DFT results

[vdW-DF-cx] Al₂Se₄Zn in I-4: magnetic moment per atom = 0.00 Bohr magnetons per atom
[DFT-PBE] F₃KO₂Tl₂ in Cmcm: mean atomic volume = 18.1 Å3/atom
[r2SCAN+rVV10] AcBrS in P6₃mc, (10-10) face (remark: perhaps lowered by a distortion): γ_surf = 0.44 J m-2
[DFT (r2SCAN)] Ge₂NiRu in P2₁: heat of formation = -0.23 eV/atom
[DFT-PBEsol] AlC₂LiO₆ in R-3, compare: mixture: band gap calculated with the PBEsol functional = 4.70 eV
[BEEF-vdW, for its lowest face] rock-salt SbSc in Fm-3m: surface formation energy per unit area = 0.57 J m-2, work function Φ = 4.43 eV
[r2SCAN+rVV10] GaPPt₅ in P4/mmm: magnetic moment per atom = 0.00 Bohr magnetons per atom
[r2SCAN+rVV10] B₄Mo₄Zn in P-4m2: mean atomic volume = 10.7 Å3/atom
[DFT (r2SCAN)] GeNi in P6/mmm, spin-restricted: mass density = 7.90 g/cm³, E_coh per atom = 4.48 eV/atom, D(EF) = 0.346 per eV per atom
[BEEF-vdW] InLuSe₂ in R-3m, compare: mixture: BEEF-vdW formation energy = -1.281 eV/atom, σ(ΔEf) over the BEEF-vdW ensemble = 0.092 eV/atom, uncertainty in the energy above the competing-phase mixture = 50 meV per atom, fraction of the ensemble in which it is lower in energy than the mixture of competing phases = 65 %
[DFT (r2SCAN)] B₂NbO₆Rb in Pmn2₁: mass density = 3.49 g/cm³, decomposition energy (negative if stable) = -9 meV per atom, E_coh per atom = 6.36 eV/atom
[DFT-PBE] STl in Fm-3m, (100) face: vacuum work function = 4.82 eV